Simulation summary

non-crystalline La2O3, reaction La-O + CH3OH → La-OCH3 + H-O of one molecule with one La-O bond, one La–O bond (2.37 Å, chosen for a low saddle-point energy), La under attack 5-fold coordinated by O, leaving O 4-fold by La at 103°, 112° and 139° to the bond by PBE0-D3(BJ) on r2SCAN+rVV10 geometries (remark: a learned potential made the glass; the molecule falls apart with no barrier; the attacked bond doesn't fully break) => calculated gap of the cell at Γ (in the product) 5.57 eV
clean Ru(0001), band of the C-C stretch of CH bonded to two C and Co (mixed with the bend of CH bonded to two C and Co; the higher in wavenumber of 2 such; 2 modes per cell) at the reacting site after the step CoCp(CO)2 → Co(C5H5)(CO)* + CO*, slab model with a cell area of 1.0 nm² by PBEsol (remark: the product may have lower forms) => mean length of the stretching bonds 1.430 Å
gas-phase reaction RhF3 + SiH4 → RhHF2 + SiH3F by CCSD(T)//ωB97M-V (remark: not checked against measurements; the program warned about an electronic state; a large T1 diagnostic; the reactants first form a complex; oxidative addition wasn't searched) => activation enthalpy at 298 K (one step, from separated reactants) -54.5 kJ/mol
bare zinc-blende ZnS(110), etch step HCl(g) → Cl (on 1 Zn) + H (on 1 S), with the surface's Zn-S parted (HCl splitting its H-Cl bond, starting over Zn and S), lateral cell size: 1.22 nm² by transition-state theory on RPBE//r2SCAN+rVV10 (remark: not checked against measurements; a lower path may exist) => log10 of the rate of crossing the barrier in s⁻¹ (from the gas at 1 Torr, per free site, 25 °C) -5.0, log10 of the rate of crossing the barrier in s⁻¹ (from the gas at 1 Torr, per free site, 250 °C) -1.7, log10 of the rate of crossing the barrier in s⁻¹ (from the gas at 1 Torr, per free site, 600 °C) 0.3
SiO2 on Si0.75Ge0.25(001) strained to Si, Si atom (bonded to 1 H at 1.50 Å and 4 O at 1.68 to 1.76 Å; bonded to the added H; 3.3 Å into the amorphous SiO2 from the interface) at interstitial H (charge -1; 4.5 Å into the amorphous SiO2 from the interface) in a stack by r2SCAN ΔSCF on HSE06 geometries (remark: atoms' shifts narrowly missed their lab check; one small model of the interface; the alloy is an ordered stand-in; the frozen core made Si's shifts 12% too large in test molecules; includes this model's interface dipole) => core-level Si 2p binding-energy shift (relative to the mean line inside the Si0.75Ge0.25 without the defect) 1.87 eV
bare (-111) surface of monoclinic HfO2, C atom (in C11H10Co2O5; bonded to O and Co, and to Hf of the surface) of the adsorbed product of the step CCTBA → CO* + C11H10Co2O5* (CCTBA dissociates at its Co-C bond), coverage 0.76 × 10¹⁴ cm⁻² by r2SCAN+rVV10 (remark: the product may have lower forms) => bond length C-O 1.15 Å, bond length C-Co 1.78 Å, bond length C-Hf (to the surface) 2.82 Å, height above the adsorbate-free surface's top heavy atom 1.7 Å
Ta at the Mo(110)/Si-terminated 3C-SiC(111) coincidence interface, 1 solute per 0.84 nm², 6:5 surface unit cell match, twist angle 19.5°, SiC strain 2.3% and 0.2% by r2SCAN (remark: not checked against measurements; an idealized interface, with no sites tried inside the SiC; includes a transfer of charge that parted faces wouldn't have) => free-surface segregation energy from a substitutional site in bulk Mo (negative if bound) (solute on the SiC fracture surface) 1.92 eV
ZnO, vacancy-Na pair (V_O–Na_Zn), charge 0, spin 1/2, about Cs symmetry, nucleus: Zn with 3 O at 1.93 to 1.94 Å, with the most spin, mean of 2 alike by r2SCAN on HSE06 geometries (remark: this charge is never the stable one; the isotropic part lacks core polarization) => isotropic ⁶⁷Zn hyperfine coupling a 107 MHz, axial ⁶⁷Zn hyperfine coupling b (A∥ = a + 2b) 6.78 MHz
a-In–Ga–Zn–O with cation ratio In:Ga:Zn = 4:1:1, Zn atom (bonded to 4 O; 2.46 Å from the defect) at an O vacancy holding two H (charge +2; as one H on metal and a hydroxyl; the missing O was bonded to 3 In and 1 Zn; nearest metals In at 2.1 Å, In at 2.3 Å, Zn at 2.3 Å, In at 2.6 Å and Ga at 3.3 Å) by HSE06 on r2SCAN geometries (remark: such values missed their lab check; a learned potential made the glass; the sign means little, as η is near 1) => quadrupole coupling C_Q of ⁶⁷Zn -20.0 MHz
perovskite SrTiO3 with 6 Ca for Sr and 6 Hf for Ti in 8 formula units, one quasi-random cell, stress-free, space group P1 by PBEsol (remark: not checked against measurements) => calculated band gap 3.22 eV
Mo in place of one Al atom 2.1 Å below the Al/Ru-terminated RuAl(110) surface by r2SCAN+rVV10 on rescaled rev-vdW-DF2 geometries (remark: the same calculation in rev-vdW-DF2 missed its lab check on pure metals; the slab may have a lower magnetic state) => substitution energy (Mo taken from solid Mo, Al returned to solid Al) 0.54 eV, segregation energy (from the like site 4.2 Å deep, negative if this site is favored) -0.02 eV
Ba-doped antipolar orthorhombic Pbca Hf0.5Zr0.5O2 with 3.12% Ba on the cation sites and 1.56% charge-compensating O vacancies on the O sites, epitaxially strained to the (001) plane of the polar phase at -2% biaxial strain, in its own lowest-energy orientation, single Zr16Hf15BaO63 SQS by r2SCAN+rVV10 => effective coordination number of Ba 7.2, mean bond length of Ba 2.623 Å, effective coordination number of Hf 6.7, mean bond length of Hf 2.128 Å, effective coordination number of Zr 6.6, mean bond length of Zr 2.146 Å
Cl_O in amorphous Ga-Zn oxide (Ga:Zn = 5:1), O site, d(O–Ga) = 1.81, 1.92 Å and d(O–Zn) = 2.02 Å in the pristine structure, E_F = E_CBM, chemical potentials from ½Cl2 and ½O2 by HSE06 (relaxed in HSE06) (remark: a learned potential made the glass; not checked against measurements; one site in one model; the ion has left its site, so it's more like an interstitial near a neutral vacancy; includes a lasting rearrangement of the glass) => formation energy (charge -1) 3.13 eV
tetragonal rutile SnO2, Mg interstitial, charge +2, defect conc. 1E20 cm-3, w/o free-carrier scattering by r2SCAN + T-matrix and Boltzmann transport (remark: this method missed its lab check on dopants that give free carriers; the defect's scattering is probably a little low) => lattice thermal conductivity at 300 K (perpendicular to c) 27.2 W/(m K), lattice thermal conductivity at 300 K (along c) 42.2 W/(m K)
organosilicate glass (SiCOH) with one methyl group to each Si (modelled as Si22C22O33H66), one Cl2 molecule, at one cell's bottleneck, centred 1.33 Å from the nearest atom of the undisturbed glass, closest contact Cl to H 2.53 Å by rev-vdW-DF2 on r2SCAN+rVV10 geometries (remark: not checked against measurements; the glass is a bond-switching model; for the intact gas, which may also react with the glass; a lower path may be missing) => barrier to permeation (highest point of the easiest path through the glass, relative to the free gas) 0.61 eV, barrier to diffusion (highest point of the easiest path through the glass, relative to the lowest site) 0.93 eV
GaN, Fe-B pair (Fe_Ga–B_Ga), lowest-energy structure taken separately for each charge by HSE06 (remark: not checked against measurements) => relaxation volume (charge 0) -12.6 Å³, slope of the formation energy with tensile biaxial strain in the (001) plane (charge 0) 230 meV/%, slope of the formation energy with tensile strain under uniaxial stress along [100] (charge 0, minimum over orientations) 68 meV/%, slope of the formation energy with tensile strain under uniaxial stress along [100] (charge 0, maximum over orientations) 83 meV/%
(2×2) phase of fcc-site O on Ir(111) at 1/4 ML coverage, surface O atom (bonded to Ir, and to Ti of the adsorbate; 0.7 Å above the adsorbate-free surface's top heavy atom) beside intact adsorbed TiF4, coverage 0.98 × 10¹⁴ cm⁻² by r2SCAN on r2SCAN+rVV10 geometries (remark: partly dissociated, with a bond stretched by over 18%; a bond of the surface opens) => Bader charge of O (ground state) -0.93 e, Bader charge of O (with the core hole, counting its charge) -0.65 e
Si(100)-(2×1) surface made up of H–Si–Si–OH dimers with all OH groups on one side of the row, band of the Si-O stretch of OH bonded to Si (one mode per cell) at the reacting site after the step O-H* + MoO2Cl2 → O-MoO2Cl* + HCl, slab model with a cell area of 1.2 nm² by PBEsol (remark: not checked against measurements; the product may have lower forms) => infrared intensity (per cell, field normal to the surface) 22 km/mol
HfZrO4 (Pc), F on O's site next to Sc on Hf's site, polar orthorhombic phase, Hf and Zr in alternate (001) planes, charge +1, spin 1/2, on the O site with 2 Hf and 1 Zr at a mean 2.11 Å, about C1 symmetry, nucleus: Zr with 7 O at 2.09 to 2.24 Å, 2.16 Å from the atom with the most spin by r2SCAN on HSE06 geometries (remark: a lower, rearranged state exists; the isotropic part is numerically unsure by about 3 MHz; the isotropic part lacks core polarization; in a test radical the isotropic part was over 25% off the all-electron value) => isotropic ⁹¹Zr hyperfine coupling a 11.2 MHz
Re-doped 2H-MoS2 (P63/mmc) with 4.17% of Mo sites substituted (7.7×10²⁰ cm⁻³), non-SOC calculation, bulk layered phase, ordered array of charge-neutral dopants, undoped lattice constants from r2SCAN+rVV10 by TASK on r2SCAN+rVV10 geometries (remark: not checked against measurements) => energy of the conduction valley at K relative to the valley between Γ and K (undoped host) -0.072 eV, change on doping in the energy of the conduction valley at K relative to the valley between Γ and K -0.008 eV
wurtzite AlN (P63mc), Li on Al's site next to Li on Al's site, charge -1, spin 1/2, about C1 symmetry, nucleus: N with 1 N at 1.40 Å, 2 Al at 1.93 to 1.94 Å and 1 Li at 2.03 Å, 1.4 Å from the atom with the most spin by r2SCAN on HSE06 geometries (remark: the ground state is unsure) => net spin on the atom (in its Voronoi cell) 0.373 electrons
a-In–Ga–Zn–O with cation ratio In:Ga:Zn = 3:1:1, Zn atom (bonded to 4 O; 3.43 Å from the defect) at an O vacancy with one H 2.1 Å away (charge -1; as H on metal; the missing O was bonded to 1 In and 3 Zn; the metals nearest to the vacant site are Zn at 1.6 Å, Zn at 1.9 Å, In at 2.0 Å, Zn at 2.7 Å and Zn at 3.3 Å) by r2SCAN (remark: not checked against measurements; a learned potential made the glass; it may ionize in a larger cell; metals trap two of the electrons, and in HSE06 such forms are almost never as stable as charge +1; without the cell's charged background, about 0.2 eV higher per unit of positive charge; with the core hole its sign may differ) => initial-state Zn 1s binding-energy shift (relative to its element's mean in the defect-free film) 0.36 eV, initial-state Zn 1s binding-energy shift (relative to the same atom without the defect) 0.46 eV
initially clean W(100) after adsorption of 5.0 F atoms per nm², reaction F(g) → F(surface), in-plane supercell area: 0.80 nm2 by r2SCAN+rVV10 (remark: this method missed its lab check; r2SCAN+rVV10's magnetism here may be an artefact) => mean reaction energy (from zero up to this coverage) -5.65 eV
Ta2C (P-3m1), Cl trapped at a vacancy of Ta by r2SCAN+rVV10 on rescaled r2SCAN geometries (remark: not checked against measurements; the lowest interstitial has a host atom off its site, which may take a high barrier to reach; in the undisturbed crystal it would dissolve less, bind to vacancies more strongly and perhaps move faster) => log10 of the vacancies per host atom needed to trap half of the Cl (100 °C) -81.6, log10 of the vacancies per host atom needed to trap half of the Cl (400 °C) -45.0, log10 of the vacancies per host atom needed to trap half of the Cl (800 °C) -28.1
diamond (C), Be-As pair (Be_C–As_C), charge -1, atom: As with 3 C at 1.79 Å and 1 Be at 1.81 Å, part of the defect by PBEsol ΔSCF on r2SCAN geometries (remark: such values missed their lab check; one k-point can split like atoms by about 0.3 eV) => core-level As 3d binding-energy shift (relative to As on C's site at charge +1) -3.51 eV
an O vacancy near the interface of orthorhombic HfO2(100) on amorphous SiO2, 0.3 Å into the orthorhombic HfO2 from interface 1, total charge +2, reaction: H in the O vacancy + H on a nearby anion → the vacancy + H2 by r2SCAN (remark: one path at one site in one model; an end point may not be fully relaxed; more than one step, with one saddle converged; the path dips below its end; not checked against measurements) => reverse barrier 0.56 eV
single Cu atom adsorbed at the B step edge (triangular microfacet) of Re(0001) by RPBE (remark: the same calculation in r2SCAN+rVV10 missed its lab check on metal adatoms) => adsorption energy at the step's foot, from the free atom (negative if bound) -3.176 eV
*SiH4 + *Br → *SiH3 + *HBr on tetragonal WSi2(112), Si-terminated, with 6.4 Br/nm² preadsorbed, periodic surface cell of 1.24 square nanometres by optB88-vdW//rev-vdW-DF2 (remark: the same calculation in rev-vdW-DF2 missed its lab check on clean surfaces' barriers; the layer has a lower arrangement that the search missed; the barrier may be too high, as the path starts above the reactants' lowest state; the surface itself rearranges; the layer rearranges into a higher form than its reference, and a lower one may exist) => energy of the transition state less that on the clean surface, both relative to the gas 1.50 eV
O vacancy with added F near the amorphous HfO2/amorphous Al2O3 interface, 0.9 Å into the a-HfO2 from interface 1 by HSE06 (remark: one site in one model; the defect moves or rebonds away from this site; a lower structure may be missing; not checked against measurements) => binding energy (positive if bound) relative to a free F atom (Fermi level at the VBM of amorphous HfO2) 2.18 eV, binding energy (positive if bound) relative to a free F atom (Fermi level at mid-gap of amorphous HfO2) 4.96 eV
BN (F-43m), Cu on B's site, net spin 3 μB at charge +1 and 2 μB at charge 0 by HISS (remark: such barriers missed their lab check, and real ones can be far lower) => classical capture barrier from the configuration-coordinate curves (hole capture at charge 0) 0.18 eV, Marcus capture barrier (hole capture at charge 0) 0.16 eV
α-cristobalite SiO2(101) with 4.9 single silanols per nm², band of the antisymmetric C-H stretch of CH3 bonded to C (6 modes per cell) at the reacting site after the step O-HfCl3* + tBuOH → O-HfCl2(OtBu)* + HCl (earlier: HfCl4 binds at O-H and loses Cl as HCl), 1.6 nm² cell by rev-vdW-DF2 (remark: not checked against measurements; the product may have lower forms) => infrared intensity (per cell, field normal to the surface) 20 km/mol
α-Bi2Te3, N atom occupying a Te lattice site, at the 6c lattice site, which has 3 bismuth and 2 tellurium atoms as neighbours (mean distance 3.36 Å) by r2SCAN+rVV10 with HSE06 band edges + a hydrogenic model with r2SCAN's band mass (remark: spin-orbit coupling matters here, and is left out; this method missed its lab check) => transition level above valence band (0/-1) 0.00 eV, transition level below conduction band (0/-1) 0.84 eV